DFT results

[r²SCAN+U] BaCu(SeO3)2 (Pmn21): mean spins with what they induce (Cu) = 1 μB
[r²SCAN] Ba3FeO5 (Fmmm): mean spins with what they induce (Fe) = 3.98 μB
[r²SCAN+U] Sr2Mn2SnO8 (C2/m): mean spins with what they induce (Mn) = 3 μB
[r²SCAN] La2CoRu (P21/m): mean spins with what they induce (Co) = 1.38 μB
[r²SCAN+U+rVV10] NH4FePO4·H2O (Pc): mean spins with what they induce (Fe) = 4 μB
[r²SCAN] CuNiS4 (C2/c): mean spins with what they induce (Ni) = 0.77 μB
[r²SCAN] ScHf2Co (Cmcm): mean spins with what they induce (Sc) = 0.32 μB, mean spins with what they induce (Co) = 0.04 μB
[r²SCAN] Ba2LaRhO6 (Fm-3m): mean spins with what they induce (Rh) = 1.99 μB
[r²SCAN] Rh2CuSb (Fm-3m): mean spins with what they induce (Rh) = 0.10 μB
[r²SCAN] Y4SiSb2 (I-42d): mean spins with what they induce (Y) = 0.46 μB
[r²SCAN] Ni2Rh6Pt (C2/m): mean spins with what they induce (Ni) = 0.96 μB
[r²SCAN] MnGa2O4 (C2/m): mean spins with what they induce (Mn) = 4.97 μB
[r²SCAN+U+rVV10] Rb3TiBr6 (P21/c): mean spins with what they induce (Ti) = 1 μB
[r²SCAN] C14 VBe2 (remark: With all its spins parallel, the crystal lies 0.43 meV per spin above this order in r2SCAN, which is far less than in the model. So its spins don't follow the model, and none of these values can be relied on): mean spins with what they induce (V) = 0.81 μB
[r²SCAN] ZrFeRhSi2 (I-4m2) (remark: With all its spins parallel, the crystal lies 14 meV per spin above this order in r2SCAN, which is far less than in the model. So its spins don't follow the model, and none of these values can be relied on): mean spins with what they induce (Fe) = 1.79 μB
[r²SCAN+U] KAgNi2F6 (P4/mmm): mean spins with what they induce (Ni) = 2 μB
[r²SCAN] Cr3AlC (Pm-3m): mean spins with what they induce (Cr) = 2.32 μB
[r²SCAN] Cu2CoGeS4 (I-42m): mean spins with what they induce (Co) = 2.92 μB
[r²SCAN] Sr2NiFeO6 (Fm-3m): mean spins with what they induce (Fe) = 4.56 μB
[r²SCAN] Cs2CoO3 (Cmce): mean spins with what they induce (Co) = 4.53 μB
[r²SCAN] ScTiAu6 (Pmm2): mean spins with what they induce (Ti) = 0.58 μB
[r²SCAN+U] Tl2InVF6 (P-1): mean spins with what they induce (V) = 2 μB
[r²SCAN+U+rVV10] RbCrSn2Cl8 (P-1): mean spins with what they induce (Cr) = 3 μB
[r²SCAN+rVV10] NaIrH2Cl8 (C2/m): mean spins with what they induce (Ir) = 2 μB